Computed values

We ran AM05 on Mg$_{2}$Hg$_{2}$Zn$_{3}$Te$_{7}$ (space group R3m) (remark: doubtful: it includes the strain energy of another functional's geometry) and found that its E$_{form}$ is -0.44 eV atom⁻¹.
We ran DFT (LDA) on CuNiP (space group F-43m) and found that its mean density of states in a window of roughly ±0.2 eV centred on E$_{F}$ is 0.535 states/eV per atom and its ⟨v$_{F}$⟩ is 6.817 10⁵ m/s.
When ordered Rb$_{0.5}$K$_{0.5}$O (space group C2/c) is calculated with DFT-PBEsol, the volume is 20.1 Å^3/atom.
We ran DFT-HSE06 on Hf$_{2}$V$_{2}$C$_{3}$N (space group Pmmm) (in the Hf$_{2}$Ta$_{2}$C$_{3}$N lattice) and found that its mean density of states in a window of roughly ±0.2 eV centred on E$_{F}$ is 0.283 states/eV per atom.
When NbWB (space group Cmcm) is calculated with DFT-r2SCAN, the a-axis length is 3.260 angstrom, the unit-cell edge length b is 14.95 angstrom, the cell length c is 3.179 angstrom, the calculated density is 12.33 g/cm3 and the ⟨d$_{NN}$⟩ is 2.260 angstrom.
When InAl$_{2}$P$_{3}$ (space group P3m1) (biaxial ε$_{∥}$ = +0.5%, (0001) plane) is calculated with DFT-r2SCAN, the a-axis length is 3.987 angstrom, the cell length c is 9.716 angstrom, the calculated density is 3.249 g/cm3, the ⟨d$_{NN}$⟩ is 2.394 angstrom, the shortest Al–X distance (X in the first shell) is 2.352 angstrom and the first-shell Al bond distance (max.) is 2.417 angstrom.
When FrLaS$_{2}$ (space group P6$_{3}$/mmc) (in the FrLuS$_{2}$ lattice) is calculated with HSEsol, the calculated E$_{g}$^dir is 2.898 eV.
When TiRh2Pd (space group P4/mmm) is calculated with WC, the calculated E$_{gap}$ is 0.00 eV.
When Sr$_{2}$AuIn$_{3}$ (space group Cm) is calculated with DFT-PBEsol (remark: without LO-TO splitting), the highest optical phonon frequency at Γ is 150 cm^-1.
We ran DD-r2SCANH+SOC on CaZn$_{4}$Se$_{4}$Te (space group Imm2) (shear strain of +1.5% between the [100] and [010] directions) and found that its calculated E$_{g}$^dir is 2.257 eV.
We ran DFT-PBEsol on CsNaCdTe$_{2}$ (space group I$\bar{4}$m2) and found that its m$_{e}$* is 0.15 m_e.
We ran DFT-r2SCAN on KBC (space group P63/mmc) and found that its m$_{e}$* is 0.30 m_e.